r2SCAN run on Li2Mg3Si2 (R3m) finished: density of states effective mass for electrons = 0.72 m_e, effective density of states in the conduction band at 300 K = 1.5e+19 cm^-3, ΔE to next CB = 0.54 eV, effective mass of holes = 0.37 m_e, density-of-states mass md* for holes = 1.6 m_e, effective density of states in the valence band at 300 K = 5.3e+19 cm^-3
r²SCAN+rVV10 run on C11H11CdN3O8 (P-1) finished: density of states effective mass for electrons = 14 m_e, effective density of states in the conduction band at 300 K = 1.2e+21 cm^-3, ΔE to next CB = 0.00 eV, effective mass of holes = 28 m_e, density-of-states mass md* for holes = 12 m_e, effective density of states in the valence band at 300 K = 1.1e+21 cm^-3
r²SCAN+rVV10 run on BiCdInCl6 (P-31c) finished: density of states effective mass for electrons = 3.5 m_e, effective density of states in the conduction band at 300 K = 1.6e+20 cm^-3, ΔE to next CB = 0.00 eV, effective mass of holes = 1.1 m_e, density-of-states mass md* for holes = 1.7 m_e, effective density of states in the valence band at 300 K = 5.7e+19 cm^-3
r²SCAN+U run on FrMgFeF6 (Imma) finished: density of states effective mass for electrons = 49 m_e, effective density of states in the conduction band at 300 K = 8.6e+21 cm^-3, splitting between the lowest CB and the next like-spin CB = 0.01 eV, effective mass of holes = 23 m_e, density-of-states mass md* for holes = 19 m_e, effective density of states in the valence band at 300 K = 2.1e+21 cm^-3